With PBE0-D3(BJ), we obtain for the gas-phase reaction SnI3 → SnI2 + I a Sn-I distance to the leaving ligand in the reactant of 2.709 Å, a total Wiberg-Mayer bond order to the leaving ligand of 0.98, a relaxed force constant of the bond that breaks of 131 N/m, a Bader charge on the leaving ligand in the reactant of -0.35 e and an electronic dissociation energy to unrelaxed fragments of 144 kJ/mol.